- O vacancy holding two H in amorphous InGaZnO$_4$: DD-PBE0 (remark: a learned potential made the glass; not checked against measurements) s.d. among sites of the barrier for the easiest single hop taking two metal-bound hydrogen atoms to one metal-bound hydrogen atom and an OH group (defect charge 0) 0.34 eV, site-to-site standard deviation of the lowest H hopping barrier, metal-to-metal hops, q = 0 0.48 eV